Computed values

With r²SCAN, we obtain for a Ga atom (neighbours O at 1.82, 1.82 and 1.87 Å; H at 1.66 Å; nearest metal Ga at 3.05 Å; 1.66 Å from the defect) at an O vacancy holding one H (charge +1; as H on metal; the missing O was bonded to 2 Ga and 1 Zn; nearest metals Ga at 1.8 Å, Zn at 2.0 Å, Ga at 2.8 Å, Ga at 3.5 Å and Ga at 3.6 Å) in Ga-Zn-O in the amorphous phase (Ga:Zn at. ratio 1:1) (remark: not checked against measurements; a learned potential made the glass; without the cell's charged background, about 0.2 eV higher per unit of positive charge; with the core hole its sign may differ) an initial-state Ga 1s binding-energy shift (relative to its element's mean in the defect-free film) of 0.61 eV and an initial-state Ga 1s binding-energy shift (relative to the same atom without the defect) of 0.56 eV.

With r²SCAN+rVV10, we obtain for the band of the bend of OH bonded to Si (mixed with the Si-O stretch of OH bonded to Si; motion of the slab's own bonds; 4 modes per cell) at the reacting site before the step O-H* + RuCpEt(CO)2 → O-Ru(C5H5)(CO)2* + C2H6 on OH-terminated α-cristobalite SiO$_{2}$(101) with 4.9 single Si-OH groups per nm² (slab model with a cell area of 1.6 nm²) (remark: such values missed their lab check in r2SCAN+rVV10) a harmonic wavenumber (intensity-weighted mean) of 984 cm-1.

With r²SCAN+rVV10, we obtain for a Si dangling bond (backed by one Ge, one O and one Si) near the interface of HfO$_{2}$/SiO$_{2}$ on Si$_{0.5}$Ge$_{0.5}$(001) strained to Si (0.4 Å into the Si0.5Ge0.5 from interface 4, the lower (001) face of Si0.5Ge0.5 against SiO2, total charge 0, reaction: Si• + HF → Si-F + H) (remark: one path at one site in one model; not checked against measurements) a reaction energy from separated reactants to separated products of -0.41 eV.

With HSE06 on r²SCAN geometries, we obtain for a Zn atom (bonded to 4 O; 3.39 Å from the defect) at interstitial H (charge -1; as a hydroxyl; nearest metals Zn at 2.5 Å, Zn at 2.5 Å, Zn at 2.6 Å, Zn at 2.6 Å and Zn at 2.9 Å) in Ga-Zn-O in the amorphous phase (Ga:Zn at. ratio 1:5) (remark: such values missed their lab check; a learned potential made the glass; it may ionize in a larger cell; metals trap two of the electrons, and in HSE06 such forms are almost never as stable as charge +1; includes a lasting rearrangement of the glass) a quadrupole coupling C_Q of ⁶⁷Zn of 19.0 MHz.

With harmonic transition-state theory on optB88-vdW//rev-vdW-DF2, we obtain for the surface reaction NH$_{3}$_ads → NH$_{2}$_ads + H_ads on Mo(321) with 2.7 × 10¹⁴ cm⁻² of preadsorbed CH$_{2}$CHCH$_{2}$ (periodic surface cell of 1.11 square nanometres) (remark: the same calculation in rev-vdW-DF2 missed its lab check on clean surfaces' barriers; any barrier to entering the layer is left out) a log10 of the reaction probability per collision from the gas (300 °C, if the layer doesn't block it) of -1.0.

Calculations on an α-In2Se3-type monolayer of Ga2Te3 (in a form that is polar, but stacked as AbBaC, on the polar form's lattice) with GGA-PBEsol (remark: not checked against measurements; the gap closes away from the polar form, so it's sensitive to the k-mesh; the polar form is unstable) yield an energy relative to the polar form of 18.45 meV per 5-atom cell.

Calculations on the reaction SiH2Cl2(g) + H* → SiHCl2* + H2(g) (exchange with a surface group; the two bonds swap partners) at a surface Sn atom next to Ge on Ge(001) surface with a 2×1 surface unit cell and H termination (2.56 nm² simulation cell) with r²SCAN+rVV10 yield a Si-Sn distance at the transition state (a bond that the reaction forms) of 2.97 Å, a H-H distance at the transition state (a bond that the reaction forms) of 1.21 Å, a Si-H distance at the transition state (a bond that the reaction breaks) of 1.64 Å, a Sn-H distance at the transition state (a bond that the reaction breaks) of 2.07 Å and a lower bound on the transition state's imaginary frequency of 1073 cm-1.

With HSE06 (relaxed in HSE06) + transition-state theory with r²SCAN prefactors, we obtain for an interstitial H2 molecule in amorphous In-Ga-Zn oxide (In:Ga:Zn = 3:2:1) (mean over sites beside voids) (remark: a learned potential made the glass; not checked against measurements) a log10 of the lowest-barrier hop's rate per second (charge 0, H2 moves to another place, at 100 °C) of -0.6, a log10 of the lowest-barrier hop's rate per second (charge 0, H2 moves to another place, at 250 °C) of 3.2 and a log10 of the lowest-barrier hop's rate per second (charge 0, H2 moves to another place, at 400 °C) of 5.2.

Calculations on a surface Si atom (bonded to O and 3 N, and to O of the adsorbate; 2.0 Å below the adsorbate-free surface's top heavy atom) beside intact adsorbed MeCHO on a-Si$_{2}$N$_{2}$O carrying 1.7 NH$_{2}$, 3.4 OH and 3.4 NH groups per square nanometre (coverage 0.85 × 10¹⁴ cm⁻²) with r²SCAN ΔSCF on r²SCAN+rVV10 geometries (remark: its lab check passed, but had no case like this; one small patch, and a learned potential made the glass; the surface is metastable, as it has a lower form; at best metastable, as a reacted form is lower) yield a core-level Si 2p3/2 binding energy (from the vacuum level of the adsorbate-free surface, calibrated to one measured line) of 107.33 eV, a core-level Si 2p3/2 binding-energy shift (relative to the substrate's own line) of 0.66 eV, an initial-state part of the Si 2p3/2 shift (relative to the substrate's own line) of 0.72 eV and a final-state (screening) part of the Si 2p3/2 shift (relative to the substrate's own line) of -0.06 eV.

With rev-vdW-DF2, we obtain for an ordered monolayer of the aminosilane C10H17NSi (O-H* + R-SiMe2(NMe2) → O-SiMe2R* + HNMe2, R = phenyl) on hydroxylated rutile SnO2(110), with 4.7 terminal OH and 4.7 bridging OH per nm² (3.11 molecules per nm², 2 per cell) (remark: not checked against measurements; sensitive to the slab's thickness) a reaction energy per molecule (from the uncoated surface and the gas, negative if favourable) of -0.35 eV and a reaction energy per area (from the uncoated surface and the gas, negative if favourable) of -1.1 eV/nm².

Calculations on a single silver adatom on a bare TiC(100) surface with rev-vdW-DF2 (remark: the same calculation in r2SCAN+rVV10 missed its lab check on metal adatoms) yield an adsorption energy from the free atom (negative if bound) of -1.648 eV.

Calculations on the reaction Ti-O + NH3 → Ti-NH2 + H-O of one molecule with one Ti-O bond in amorphous SrTiO$_{3}$ network (at one 1.98 Å bond picked for a low transition state and for a low product, with the attacked Ti bonded to 5 O, and the leaving O to 3 Ti and 1 Sr at angles of 96°, 107° and 156° to the bond) with PBE0-D3(BJ) on r²SCAN+rVV10 geometries (remark: not checked against measurements; a learned potential made the glass; other bonds change too; the search is unsure in glasses with a metal) yield an energy of the molecule beside the bond before it reacts (relative to the free gas and the empty glass) of -0.18 eV.

With r²SCAN on HSE06 geometries, we obtain for N on O's site next to N on O's site in monoclinic ZrO2 [P21/c] (charge +3, spin 1/2, on the O site with 3 Zr at a mean 2.09 Å and the O site with 3 Zr at a mean 2.09 Å, about C1 symmetry, nucleus: O with 4 Zr at 2.15 to 2.26 Å, 2.63 Å from the atom with the most spin) (remark: in a test radical the isotropic part was over 25% off the all-electron value) an isotropic ¹⁷O hyperfine coupling a of -3.35 MHz and an axial ¹⁷O hyperfine coupling b (A∥ = a + 2b) of -1.36 MHz.

Calculations on As incorporated on the O sublattice (As$_\text{O}$) in ZnO (N↑ − N↓ equivalent to 1 μB at q = +2 and 2 μB at q = +1, higher-lying local minimum at q = +2) with HISS (remark: one charge is never the lowest (negative U); a lower electronic state was found; such values missed their lab check) yield a vertical emission energy if radiative (electron capture at charge +2) of 2.00 eV, a vertical photoionization energy (electron release from charge +1) of 3.42 eV and a vertical photoionization energy (hole release from charge +2) of 1.46 eV.

With ωB97M-V//ωB97X-D3(BJ), we obtain for gaseous Nb(iPr)F4 (name: tetrafluoro(isopropyl)niobium) a Nb 4d share of the extra electron's orbital in the relaxed anion of 76 %, a F 2p share of the extra electron's orbital in the relaxed anion of 15 %, a share of the extra electron's orbital in the relaxed anion that lies outside the free atoms' occupied shells of 7 % and a root-mean-square radius of the extra electron's orbital in the relaxed anion of 1.3 Å.

With DD-PBE0 on HSE06 geometries, we obtain for Nb incorporated on the Hf sublattice complexed with Ba incorporated on the Hf sublattice (Nb$_\text{Hf}$–Ba$_\text{Hf}$) in monoclinic HfO$_{2}$ [P2$_{1}$/c, monoclinic] (charge -2, spin 1/2, about C1 symmetry, nucleus: Hf with 7 O at 2.05 to 2.23 Å, 3.37 Å from the atom with the most spin) a net spin on the atom (in its Voronoi cell) of 0.005 electrons.

Calculations on randomly distributed substitutional Sb on Ta sites in cubic Ta [Im$\bar{3}$m, cubic] (N$_{defects}$/N$_{sites}$ = 3.0/100) with GGA-PBEsol yield a typical distance from Sb to the nearest Sb of 4.79 Å, a typical distance from Sb to the nearest Ta of 2.87 Å and a typical distance from Ta to the nearest Ta of 2.81 Å.

Calculations on an In atom (bonded to 6 O; 3.74 Å from the defect) at an O vacancy holding two H (charge 0; as two H on metals; the missing O was bonded to 1 In and 2 Ga; nearest metals Ga at 2.0 Å, In at 2.0 Å, Ga at 2.4 Å, Ga at 3.0 Å and Ga at 3.2 Å) in amorphous In-Ga oxide (In:Ga = 1:5) with r²SCAN (remark: not checked against measurements; a learned potential made the glass; with the core hole its sign may differ) yield an initial-state In 1s binding-energy shift (relative to its element's mean in the defect-free film) of -0.26 eV and an initial-state In 1s binding-energy shift (relative to the same atom without the defect) of -0.16 eV.

Calculations on the band of the Si-N stretch of NH2 bonded to Hf and Si (4 modes per cell) at the reacting site before the step N-HfCl(NH2)2* + NH3 → N-Hf(NH2)3* + HCl (earlier: HfCl4 binds at N-H and loses Cl as HCl, then NH3 replaces the grafted group's Cl with NH2, releasing HCl (twice)) on β-Si$_{3}$N$_{4}$(0001) functionalized with NH$_{2}$ at 6.0/nm² and NH at 6.0/nm² (slab model with a cell area of 1.5 nm²) with r²SCAN+rVV10 (remark: less sure, as it couples to atoms that were held) yield a share of the named motion in the band of 46 %.

With PBEsol ΔSCF on r²SCAN+rVV10 geometries, we obtain for an O atom (in CHO2; bonded to C, and to In of the surface; one of 2 alike) of reacted HCOOH (split into CHO2 (on In) and H (on O)) on bixbyite In$_{2}$O$_{3}$ exposing an adsorbate-free (111) plane (coverage 0.56 × 10¹⁴ cm⁻²) (remark: other products may be lower) a core-level O 1s binding energy (from the vacuum level of the adsorbate-free surface, calibrated to one measured line) of 537.31 eV and a core-level O 1s binding-energy shift (relative to the substrate's own line) of 2.20 eV.

Calculations on the band of the umbrella of CH3 bonded to Al (one mode per cell) at the reacting site after the step AlMe2* → AlMe* + Me* (earlier: AlMe3 monomer dissociates at its bond to Me) on clean a-InGaZnO$_{4}$ (slab model with a cell area of 1.2 nm²) with GGA-PBEsol (remark: not checked against measurements; one small patch, and a learned potential made the glass; the product may have lower forms; rough, from few k-points) yield an infrared intensity (per cell, summed over both in-plane directions) of 2.4 km/mol.

With r²SCAN+rVV10, we obtain for Hf$_{0.5}$Zr$_{0.5}$O$_{2}$ (polar orthorhombic, No. 29) doped with Y on 3.12% of cation sites and F on 1.56% of anion sites (relaxed lattice parameters and positions (zero stress), one Zr$_{16}$Hf$_{15}$YO$_{63}$F SQS, no configurational averaging) an effective coordination number of Y of 6.9, a mean bond length of Y of 2.246 Å, an effective coordination number of Hf of 6.8, a mean bond length of Hf of 2.134 Å, an effective coordination number of Zr of 6.7 and a mean bond length of Zr of 2.146 Å.

With rev-vdW-DF2, we obtain for interstitial O in the Ti(0001) subsurface (1.9 O/nm², most stable site at depth ≤ 2.15 Å) (remark: magnetic, but relaxed without spin) a largest displacement of a host atom of 0.15 Å and a strain energy of the host lattice of 0.14 eV.

With RPBE + harmonic transition-state theory on rescaled r²SCAN geometries and vibrations, we obtain for N diffusing interstitially in hexagonal MoP [P$\bar{6}$m2, hexagonal] (in the (001) plane, along the fastest direction, NH$_{3}$ and H$_{2}$ at 1 bar each, hypothetical dilute solid solution with no compound phases) (remark: not checked against measurements) a log10 of the permeability in atoms/(m s) (100 °C) of -49.4, a log10 of the permeability in atoms/(m s) (400 °C) of -16.8 and a log10 of the permeability in atoms/(m s) (800 °C) of -1.5.